Calculated properties

[transition-state theory on rev-vdW-DF2//r2SCAN+rVV10 (no better than guessing on published processes)] bare Mo(110) against amorphous Si₃N₄ having 4.3 NH₂ and 4.3 NH sites per nm², initial uptake of MoCl5 after the inhibitor bis(dimethylamino)dimethylsilane (100 Pa; a full layer wherever it stays), precursor at 10 Pa (remark: this method missed its lab check on sticking probabilities; first steps on ideal surfaces, not a film's selectivity; one patch of a glass that a learned potential made; the slab has a lower form; this approach missed its lab check on selectivity; uptake on Mo(110) is rough; uptake on Si3N4 may be too high): log10(R_Mo(110)/R_Si₃N₄) for uptake at 250 °C = 0.0, log10(R_Mo(110)/R_Si₃N₄) for uptake at 400 °C = 0.5